Calculated properties

- gallium zinc oxide (amorphous, 1 Ga per 5 Zn), Zn atom (bonded to 4 O at 1.89 to 2.05 Å), defect-free, quenched sample 3: r2SCAN meta-GGA (remark: such values missed their lab check; a learned potential made the glass) quadrupole coupling C_Q of ⁶⁷Zn -16.3 MHz, field-gradient asymmetry η 0.80
- amorphous In-Ga-Zn oxide (In:Ga:Zn = 5:1:3), O atom (bonded to 1 In, 1 Ga and 2 Zn; 3.62 Å from the defect) at interstitial H (charge +1; as a hydroxyl; nearest metals Zn at 2.3 Å, Zn at 2.4 Å, Zn at 2.6 Å, In at 2.8 Å and Zn at 3.0 Å): HSE06 on r²SCAN geometries (remark: such values missed their lab check; a learned potential made the glass) quadrupole coupling C_Q of ¹⁷O -4.12 MHz
- α-Al₂O₃ (0001) (hydroxylated, bridging OH: 15.3 nm⁻²), C atom (in a molecule with no bond to the surface; bonded to 2 H, N and C; one of 4 alike) of intact adsorbed Hf(NEtMe)4, coverage 0.73 per nm²: HSE06 ΔSCF on r²SCAN+rVV10 geometries (remark: its lab check passed, but had no case like this) core-level C 1s binding energy (from the vacuum level of the adsorbate-free surface, calibrated to one measured line) 290.12 eV
- [Fe(NO₃)₂(H₂O)₃](aq), pentagonal bipyramidal, quintet, ligand bound by 4 O; ligand, in any protonation state: nitrate: ωB97M-V/SMD//B3LYP-D4 with 12 explicit outer waters total intrinsic atomic orbital charge on the outer waters 0.21 e
- α-SnO (space group P4/nmm), Na on Sn's site next to interstitial H, charge 0, C1 symmetry, local vibrational mode: the 3rd highest of 3, a bend or wag of H across its bond to O: HSE06 at r²SCAN's lattice harmonic wavenumber 800 cm-1
- Ni₂Al₃ (space group P3̄m1), chlorine trapped by the nickel vacancy, Cl next to 4 Al: r2SCAN meta-GGA vibrational energy ħω of Cl in the fixed host (lowest of three modes) 17 meV, vibrational energy ħω of Cl in the fixed host (middle of three modes) 17 meV, vibrational energy ħω of Cl in the fixed host (highest of three modes) 44 meV
- 4H-SiC, Ba(Si), 4H polytype, quasi-cubic (k) Si site, charge -2: HSE06 (partly with r²SCAN force constants) + T-matrix (remark: not checked against measurements; the defect's scattering is probably a little low; a charged defect's resonance can depend on the cell's size; from a small supercell, whose images affect the defect strongly) lowest resonant phonon-scattering frequency (sharp or broad, from the scattering phase shifts) 2.9 THz
- SiHCl₃/fluorinated rutile-TiO₂(110) (F_t 5.2 nm⁻², F_br 5.2 nm⁻²), coverage 0.87 per nm², intact: RPBE-D3//r²SCAN+rVV10 (remark: not checked against measurements; depends on the slab's thickness; the surface is metastable, as it has a lower form; at best metastable, as a reacted form is lower in r2SCAN+rVV10) adsorption energy (negative if bound) -0.34 eV
- amorphous Ta2O5, reaction Ta-O + H2S → Ta-SH + H-O of one molecule with one Ta-O bond, at one 2.02 Å bond picked as typical, with the attacked Ta bonded to 6 O, and the leaving O to 2 Ta at an angle of 167° to the bond, with the molecule beside it, before it reacts: r²SCAN+rVV10 (remark: a learned potential made the glass; other bonds change too) Bader charge of the attacked Ta 2.99 e, Bader charge of the leaving O -1.12 e, Bader charge of the molecule's S 0.04 e, Bader charge of the transferred H -0.03 e
- F segregated to the coincidence interface between Cu(111) and Ti(0001), one solute atom per 0.66 nm², matched at 4:3 surface cells, rotated by 30°, Ti strained by -0.6% and -0.6%: r2SCAN meta-GGA (remark: not checked against measurements; an idealized interface, with no sites tried inside the Ti; the conductor would break within itself first) free-surface segregation energy from a substitutional site in bulk Cu (negative if bound) (solute on the Cu fracture surface) -2.42 eV
- polar o-HfO₂ with 6.25% of the cations replaced by Sc and 1.56% of the O sites left vacant as compensation, clamped to the polar phase's (111) plane at +1% biaxial strain, in its own lowest orientation, one quasi-random Hf30Sc2O63 cell: r²SCAN+rVV10 volume per cation site 33.52 Å³, mean in-plane stress (positive if tensile) 3.7 GPa
- a Ga vacancy near the interface of pseudomorphic Al0.25Ga0.75N on GaN(0001), 4.2 Å into the Al0.25Ga0.75N from interface 1, the Ga face, (0001), of GaN against Al0.25Ga0.75N, at a site bonded to 4 N: TASK (remark: one site in one model; the defect moves or rebonds away from this site; not converged with the cell's size; the same calculation in HSE06 missed its lab check) transition level above valence band of GaN (+3/0) 0.08 eV
- V2AlC (space group P63/mmc), Ge migration by the interstitial mechanism: r2SCAN meta-GGA magnetic moment of Ge (at the transition state) 0 μB, relaxation volume (at the transition state) 15.9 Å³, shortest Ge-Al distance (at the transition state) 2.28 Å, shortest Ge-V distance (at the transition state) 2.49 Å
- chlorine-terminated m-HfO₂(1̄11) with a Cl surface density of 9.2 nm⁻², ligand transfer Cl* + Zn(CH3)2 → CH3* + ZnCl(CH3), which hands CH3 to a top Hf atom (originally bonded to 4 O and 3 Cl), 1.31 nm² cell: rev-vdW-DF2//r²SCAN+rVV10 (remark: not checked against measurements; a far lower form of the product probably exists; includes the strain of a crowded layer) reaction energy (from the separated reactants to the adsorbed products, before desorption) 0.62 eV
- (11̄00) GaN capped with SiO₂, N atom (bonded to 1 Si at 1.76 Å and 3 Ga at 1.92 to 2.02 Å; 2.0 Å from the defect's centre; 0.9 Å into the GaN from the interface) at a Ga dangling bond (backed by three N) (charge 0; spin moment 1 μB; 0.6 Å into the GaN from the interface) in a stack: HSE06 hybrid DFT (remark: one small model of the interface) intrinsic-atomic-orbital (IAO) charge of N (ground state) -0.94 e
- gaseous W(CO)4(NMe3)⁺, doublet, rearranged, cation of: tetracarbonyl(trimethylamine)tungsten: ωB97X-D3(BJ) Hirshfeld charge on the W atom 0.23 e, Hirshfeld spin population on the W atom 0.60
- Ru (space group P6₃/mmc), cleavage fracture on a (0001) plane decorated with W_Ru substitutional defects, 3.95 W per nm² or 1 per 4 primitive cells of the plane, neutral cell, cut between atomic planes 2.13 Å apart: RPBE on rescaled r²SCAN geometries (remark: the same calculation in r2SCAN missed its lab check) change in the relaxed work of separation per W atom (its segregation energy from the crystal to the new surface, negative if it embrittles) 0.22 eV, relative change in the relaxed work of separation (from the pure crystal's) 2.7 %
- Si-doped InN (P63mc, 6.25% of In sites substituted, 2.0×10²¹ cm⁻³), periodic array of neutral dopants, at the undoped r2SCAN lattice, no spin-orbit coupling: r2SCAN meta-GGA (remark: not checked against measurements) number of free electrons per dopant 1
- polar Pca2_1 Hf₀.₅Zr₀.₅O₂(001) slab between the (0001) faces of two ruthenium electrodes shorted together, 8 cation planes thick, ordered alloy, hcp Ru strained to fit the film, abrupt single-domain model, polarization counted from cubic fluorite, polarized from bottom to top, with one O moved from the film's outermost layer into the electrode at the bottom interface, one per 79 Å², neutral cell, planes counted from the interface that the polarization points away from: r²SCAN+rVV10 (remark: not checked against measurements; the electrode is strained by up to 5.9%) mean cation Bader charge in cation plane 7 2.67 e, mean cation Bader charge in cation plane 8 2.42 e
- gaseous CuCp(PF3), name: (cyclopentadienyl)(trifluorophosphine)copper: G0W0@ωB97X-D3(BJ)//ωB97X-D3(BJ) (remark: not checked against measurements) binding energy of occupied level 1 (counted from the highest, with levels of like energy grouped) 8.1 eV, binding energy of occupied level 2 (counted from the highest, with levels of like energy grouped) 10.2 eV, binding energy of occupied level 3 (counted from the highest, with levels of like energy grouped) 10.6 eV, binding energy of occupied level 4 (counted from the highest, with levels of like energy grouped) 11.1 eV, binding energy of occupied level 5 (counted from the highest, with levels of like energy grouped) 12.9 eV, binding energy of occupied level 6 (counted from the highest, with levels of like energy grouped) 12.9 eV
- Ta2Si (space group I4/mcm), free-standing 0.64 nm diameter [001] nanowire, 10 atoms per repeat, as Ta6Si4: RPBE on rescaled r²SCAN geometries (remark: not checked against measurements) excess energy over the bulk crystal (0 K, surplus atoms referred to diamond Si) 1.512 eV/atom, excess energy per nominal surface area (0 K, surplus atoms referred to diamond Si) 2.36 J/m²
- hydroxylated (1̄11) surface of monoclinic ZrO₂ with 4.5 bridging OH groups per nm², band of the Hf-O stretch of O bonded to Hf and three Zr (mixed with the Zr-O stretch of O bonded to Hf and three Zr; Zr-O stretch of O bonded to Hf and Zr; one mode per cell) at the reacting site before the step O-HfCl3* + H2O → O-HfCl2(OH)* + HCl (earlier: HfCl4 binds at O-H and loses Cl as HCl), 1.3 nm² cell: rev-vdW-DF2 (remark: not checked against measurements; less sure, as it couples to atoms that were held) infrared intensity (per cell, field normal to the surface) 56 km/mol
- ZrN (100) surface, bare before adsorption, with 2.4 × 10¹⁴ Cl atoms/cm² adsorbed, reaction HCl(g) → Cl(surface) + 1/2 H2(g), 0.84 nm² cell: rev-vdW-DF2//r²SCAN+rVV10 (remark: not checked against measurements) mean reaction energy (from zero up to this coverage) -2.20 eV
- a-Si:H (10% H, H₁₂Si₁₀₈ cell), reaction Si-H + CH3OH → Si-OCH3 + H2 of one molecule with one Si-H bond, at one 1.5 Å bond picked for a low transition state, with the attacked Si bonded to H at 1.50, Si at 2.35, Si at 2.45 and Si at 2.49 Å, and the leaving H to 1 Si: r²SCAN+rVV10 (remark: a learned potential made the glass; other bonds change too; some cells of the glass have a lower form; counted from a lower form of the glass) zero-point correction to the transition-state energy (relative to the free gas and the empty glass) -0.01 eV
- surface reaction AlH(CH₃)₂* → Al(CH₃)₂* + H* on aluminum-terminated Al₃Ti(110) precovered with 3.6 CH₃CH(CH₃)O/nm², 1.4 nm² cell: rev-vdW-DF2 (remark: this method missed its lab check on clean surfaces' barriers; the layer rearranges into a higher form than its reference, and a lower one may exist; an adsorbed state may be short-lived; the barrier may be too low, as DFT didn't follow the whole path) activation barrier from the adsorbed reactant 0.82 eV, reverse activation barrier from the separately adsorbed products 1.61 eV
- gallium zinc oxide (amorphous, 1 Ga per 1 Zn), Zn atom (bonded to 4 O at 1.92 to 2.07 Å) (the higher in coupling of 2 such), defect-free, quenched sample 6: HSE06 on r²SCAN geometries (remark: such values missed their lab check; a learned potential made the glass) quadrupole coupling C_Q of ⁶⁷Zn 23.3 MHz
- formation of RuH(CH₂CHCH₂)₂(CH₃O) from Ru(CH₂CHCH₂)₂ and CH₃OH by gas-phase oxidative addition: ωB97X-D3(BJ) Hirshfeld charge on the Ru in the product 0.46 e
- HfN (space group Fm3̄m), Sb(N), rich limits set by the pure elements or spontaneous vacancies, ignoring other compounds: optB86b-vdW on r²SCAN geometries (remark: not checked against measurements) solution energy (Hf-rich, Sb from bulk Sb) 6.73 eV, solution energy (N-rich, Sb from bulk Sb) 8.39 eV
- initially bare Si(100), with buckled dimers (p(2×2)), after adsorbing 10.2 N per nm², removal of one surface atom as Si(g), 1.18 nm² cell: HSE06//r²SCAN+rVV10 (remark: not checked against measurements; a rebuilt layer, which a real surface needn't reach; an upper bound) removal energy (at the easiest site found, with any ligands taken from the surface) 3.75 eV
- α-quartz SiO2(0001) with 9.7 geminal silanols per nm², band of the Si-O stretch of O bonded to Hf and Si (mixed with the Hf-O stretch of O bonded to Hf and Si; one mode per cell) at the reacting site after the step O-H* + HfCl4 → O-HfCl3* + HCl, 1.4 nm² cell: DFT (PBEsol) (remark: not checked against measurements; the product may have lower forms; rough, from few k-points) infrared intensity (per cell, summed over both in-plane directions) 510 km/mol
- O* on Ir(111) with 7.8 pre-adsorbed Cl* per nm², 1.03 nm² cell: rev-vdW-DF2 (remark: the layer rearranges into a higher form than its reference, and a lower one may exist; the search may have missed a lower arrangement of the layer) net Bader charge on the adsorbate -0.76 e, work function change on adsorption -0.08 eV, highest harmonic wavenumber of the adsorbate 491 cm-1
- the gas-phase protolysis MoF5 + HCOOH → Mo(HCOO)F4 + HF: CCSD(T)//ωB97X-D3(BJ) (remark: the same calculation in ωB97M-V missed its lab check on transition metals' reaction enthalpies) reaction enthalpy at 298 K -36.1 kJ/mol